{"formula": "NbSe2(0001) (P63/mmc) on LiRhO2(0001) (R-3m)", "xc": "r²SCAN+rVV10 with HSE06 band edges", "remark": "this method failed a lab check: a barrier's change between two metals on one substrate", "Schottky barrier to the conduction band [eV]": 2.25, "Schottky barrier to the valence band [eV]": 1.14}
{"formula": "P41212 Ti5Si4(100) on P-3m1 La2O3(0001)", "xc": "r²SCAN+rVV10", "shortest interatomic distance across the interface [Å]": 1.86, "interface dipole barrier [eV]": 1.14}
{"formula": "arsenene monolayer on a Pb(100) electrode", "xc": "r²SCAN+rVV10 with HSE06 band edges", "remark": "this method failed a lab check: a barrier's change between two contacts, against spectra", "Schottky barrier to the conduction band [eV]": 0.613, "Schottky barrier to the valence band [eV]": 1.49}
{"formula": "RuAl2(111) (Fddd) on ZnTe(110) (F-43m)", "xc": "r²SCAN+rVV10 with HSE06 band edges", "valence band offset E_v(RuAl2) − E_v(ZnTe) [eV]": 0.791, "conduction band offset E_c(RuAl2) − E_c(ZnTe) [eV]": -0.649}
{"formula": "WSe2/GeI2 van der Waals heterostructure", "xc": "r²SCAN+rVV10 with HSE06 band edges", "remark": "this method failed a lab check: barrier for holes", "valence band offset E_v(GeI2) − E_v(WSe2) [eV]": -1.02}
{"formula": "Pm-3m FeNi3(100) on Fm-3m TaN(100)", "xc": "r²SCAN+rVV10", "work of interfacial separation [J/m²]": 3.19, "shortest interatomic distance across the interface [Å]": 2.18, "Φ(FeNi3) − Φ(TaN) [eV]": 1.66}
{"formula": "WSi2 deposited on GaP(001)", "xc": "r²SCAN", "specific interfacial energy [J/m²]": 1.85}
{"formula": "I41/a NbO2(101) on I4/mmm Ca4As2O(001)", "xc": "r²SCAN+rVV10", "work of interfacial separation [J/m²]": 0.992, "shortest interatomic distance across the interface [Å]": 2.20, "interface dipole barrier [eV]": 0.393}
{"formula": "R-3m RbLuO2(0001) on P63/mmc MoSe2(0001)", "xc": "r²SCAN+rVV10 with HSE06 band edges", "valence band offset E_v(RbLuO2) − E_v(MoSe2) [eV]": 0.411, "conduction band offset E_c(RbLuO2) − E_c(MoSe2) [eV]": 4.18}
{"formula": "CuInS2(110) (I-42d) covered by Sb2Se3(101) (Pnma), coincidence cell 2", "xc": "r²SCAN+rVV10", "work of interfacial separation [J/m²]": 0.309, "shortest interatomic distance across the interface [Å]": 2.54, "interface dipole barrier [eV]": -0.511}
{"formula": "MgGeP2(110) (I-42d) covered by TlBiS2(01-12) (R-3m)", "xc": "r²SCAN+rVV10", "work of interfacial separation [J/m²]": 0.764, "shortest interatomic distance across the interface [Å]": 2.29, "interface dipole barrier [eV]": -0.175}
{"formula": "LaMg2(100) (Fd-3m) covered by V(100) (Im-3m)", "xc": "r²SCAN+rVV10", "work of interfacial separation [J/m²]": 2.37, "shortest interatomic distance across the interface [Å]": 2.60, "Φ(V) − Φ(LaMg2) [eV]": 1.06}